Calculated properties

According to r2SCAN ΔSCF on HSE06 geometries, an Al atom (bonded to 4 O at 1.74 to 1.81 Å; 2.2 Å from the defect's centre; 0.2 Å into the amorphous InGa3Zn2O8 from the interface) at an O vacancy (charge +2; 0.2 Å into the amorphous InGa3Zn2O8 from the interface) in a stack of a-Al2O3/a-InGa3Zn2O8 stack (remark: atoms' shifts narrowly missed their lab check; one small model of the interface; includes a wider rearrangement of the stack; the frozen core made Al's shifts 12% off in test molecules) has a core-level Al 2p binding-energy shift (relative to the same atom without the defect) of 0.26 eV.
According to HSE06 ΔSCF on r2SCAN geometries, the aluminum-vacancy pair (Al_B–V_N) in h-BN (P63/mmc) (at the measured lattice, charge +1, atom: Al with 3 N at 1.77 to 2.14 Å, part of the defect) (remark: such values missed their lab check, which had only other elements) has a core-level Al 2p binding-energy shift (relative to Al on B's site at charge 0) of 1.92 eV.
According to r2SCAN ΔSCF on HSE06 geometries, an Al atom (bonded to 3 O at 1.81 to 1.96 Å and 1 Al at 2.66 Å; 1.3 Å from the defect's centre; 4.6 Å into the amorphous Al2O3 from the interface) at an O vacancy (charge 0; 3.8 Å into the amorphous Al2O3 from the interface) in a stack of Al2O3 on Si(001) (remark: atoms' shifts narrowly missed their lab check; one small model of the interface; includes a wider rearrangement of the stack; the frozen core made Al's shifts 12% off in test molecules) has a core-level Al 2p binding-energy shift (relative to the mean line inside the amorphous Al2O3 without the defect) of -0.79 eV.
At the PBEsol ΔSCF on HSE06 geometries level, an Al atom (bonded to 1 H at 1.64 Å and 4 O at 1.82 to 1.92 Å; bonded to the added H; 2.5 Å into the amorphous Al2O3 from the interface) at interstitial H (charge -1; 3.1 Å into the amorphous Al2O3 from the interface) in a stack of a-ZrO2/a-Al2O3 stack (remark: atoms' shifts narrowly missed their lab check; one small model of the interface; includes a wider rearrangement of the stack; the frozen core made Al's shifts 12% off in test molecules) shows a core-level Al 2p binding-energy shift (relative to the mean line inside the amorphous Al2O3 without the defect) of -0.84 eV, an initial-state part of the Al 2p shift (relative to the mean line inside the amorphous Al2O3 without the defect) of -0.53 eV and a final-state (screening) part of the Al 2p shift (relative to the mean line inside the amorphous Al2O3 without the defect) of -0.31 eV.
According to HSE06 ΔSCF, an Al atom (bonded to 5 O at 1.81 to 1.98 Å and 1 F at 2.10 Å; bonded to the added F; 1.8 Å into the amorphous Al2O3 from the interface at the Ga face (0001) of Al0.25Ga0.75N) at an O vacancy with added F (charge +1; 0.8 Å into the amorphous Al2O3 from the interface at the Ga face (0001) of Al0.25Ga0.75N) in a stack of Al2O3-covered Al0.25Ga0.75N(0001) (remark: atoms' shifts narrowly missed their lab check; one small model of the interface; the glass has partly ordered; the frozen core made Al's shifts 12% off in test molecules) has a core-level Al 2p binding-energy shift (relative to the same atom without the defect) of 0.92 eV.
According to HSE06 ΔSCF, an Al atom (bonded to 5 O at 1.83 to 1.93 Å and 1 F at 2.08 Å; bonded to the added F; 1.2 Å into the amorphous Al2O3 from the interface) at W on Ga's site with added F (charge +2; at the interface) in a stack of a-Al2O3/a-InGaZnO4 stack (remark: atoms' shifts narrowly missed their lab check; one small model of the interface; includes a wider rearrangement of the stack; atoms move off their sites; the frozen core made Al's shifts 12% off in test molecules) has a core-level Al 2p binding-energy shift (relative to the same atom without the defect) of 0.81 eV.
At the r2SCAN ΔSCF level, a vacancy of As next to interstitial H in zinc-blende AlAs (F-43m) (charge 0, atom: Al with 3 As at 2.47 to 2.65 Å and 1 Al at 2.95 Å, 2.1 Å from the defect) (remark: such values missed their lab check, which had only other elements; one k-point can split like atoms by about 0.3 eV) shows a core-level Al 2p binding-energy shift (relative to the perfect crystal) of -0.20 eV, an initial-state part of the Al 2p shift (relative to the perfect crystal) of 0.03 eV and a final-state (screening) part of the Al 2p shift (relative to the perfect crystal) of -0.23 eV.
According to r2SCAN ΔSCF on HSE06 geometries, an Al atom (bonded to 5 O at 1.74 to 2.06 Å; 3.5 Å from the defect's centre; 2.1 Å into the amorphous Al2O3 from the interface) at an O vacancy with added S (charge +4; 1.3 Å into the amorphous In3GaZn2O8 from the interface) in a stack of a-Al2O3/a-In3GaZn2O8 stack (remark: atoms' shifts narrowly missed their lab check; one small model of the interface; includes a wider rearrangement of the stack; atoms move off their sites; the passivant doesn't stay bonded at the defect; the frozen core made Al's shifts 12% off in test molecules) has a core-level Al 2p binding-energy shift (relative to the same atom without the defect) of 1.25 eV.
At the PBEsol ΔSCF on r2SCAN geometries level, the germanium-lanthanum pair (Ge_Al–La_Al) in sapphire (Al2O3) (charge -1, atom: Al with 6 O at 1.90 to 1.94 Å, 3.2 Å from the defect) (remark: such values missed their lab check, which had only other elements) shows a core-level Al 2p binding-energy shift (relative to the perfect crystal) of -0.54 eV.
At the r2SCAN ΔSCF level, an Al atom (bonded to 8 Ti at 2.69 to 3.12 Å, 1 Hf at 2.79 Å and 1 La at 3.18 Å; bonded to the added La; in the electrode's outer plane) at La on Hf's site (2.7 Å into the amorphous HfO2 from the electrode's outer plane) in a stack of amorphous HfO2 capacitor with Ti3AlC(001) electrodes (remark: atoms' shifts narrowly missed their lab check; one small model of the interface; the stack's own moments are left out; the frozen core made Al's shifts 12% off in test molecules) shows a core-level Al 2p binding-energy shift (relative to the mean line inside the electrode without the defect) of -0.59 eV.
At the PBEsol ΔSCF on HSE06 geometries level, an Al atom (bonded to 1 O at 1.80 Å and 3 N at 1.85 to 1.88 Å; bonded to the added O; 1.5 Å into the Al0.25Ga0.75N from the interface at the N face (000-1) of Al0.25Ga0.75N) at an N dangling bond (backed by two Ga and one Al) with O in place of the N (charge 0; 1.1 Å into the Al0.25Ga0.75N from the interface at the N face (000-1) of Al0.25Ga0.75N) in a stack of SiO2 on the polar faces of Al0.25Ga0.75N (remark: atoms' shifts narrowly missed their lab check; one small model of the interface; the frozen core made Al's shifts 12% off in test molecules) shows a core-level Al 2p binding-energy shift (relative to the mean line inside the Al0.25Ga0.75N without the defect) of 0.14 eV, an initial-state part of the Al 2p shift (relative to the mean line inside the Al0.25Ga0.75N without the defect) of -0.07 eV and a final-state (screening) part of the Al 2p shift (relative to the mean line inside the Al0.25Ga0.75N without the defect) of 0.21 eV.